Calculated properties

Ge(100)-(2×1) with every dimer capped by one SH and one H, the SH groups aligned on one side of the row, surface S atom (bonded to Ge, and to Ti of the adsorbate; 0.2 Å below the adsorbate-free surface's top heavy atom) beside the adsorbed product of the step S-H* + TiCl4 → S-TiCl3* + HCl, adsorption density 0.78 nm⁻² / r2SCAN+rVV10 (remark: the product may have lower forms) / bond distance R(S–Ge): 2.29 Å / S–Ti(ads) bond length: 2.23 Å